DFT results

formula; space group; case; theory; result
rhombohedral perovskite BiAlO3; -; start: r²SCAN; GW (G₀W₀@r²SCAN); theoretical E_g 4.34 eV
(100) MoS3Cl surface; C2; -; r²SCAN+D4; surface energy γ 0.32 J/m2